{"compound": "Zr2TiO6", "space_group": "P42/mnm", "system": "(101) surface, 8.5 Å film", "method": "HISS", "ionisation energy [eV]": 9.51}
{"compound": "KGeNO(100) surface", "space_group": "Pca2_1", "system": "11.5 Å film", "method": "PBEsol", "ionisation energy [eV]": 4.81}
{"compound": "Mg2Cd3Se2Te3", "space_group": "Cm", "system": "(010) surface, 4.5 Å film", "method": "r2SCAN", "ionisation energy [eV]": 6.01}
{"compound": "TaCa3N3(001) surface", "space_group": "Cmcm", "system": "5.1 Å film", "method": "BLYP", "ionisation energy [eV]": 2.28}
{"compound": "TiTl2O3(100) surface", "space_group": "Pnma", "system": "12.6 Å film", "method": "r2SCAN", "ionisation energy [eV]": 5.26}
{"compound": "Zn2MgTe3(110) surface", "space_group": "C222_1", "system": "11.8 Å film", "method": "AM05", "ionisation energy [eV]": 5.51}
{"compound": "MgSe2(100) surface", "space_group": "C2/m", "system": "9.2 Å film", "method": "HISS+SOC", "ionisation energy [eV]": 5.99}
{"compound": "RhPoAt", "space_group": "C2/m", "system": "atomically thin sheet, 3 layers", "method": "rev-vdW-DF2", "ionisation energy [eV]": 4.34}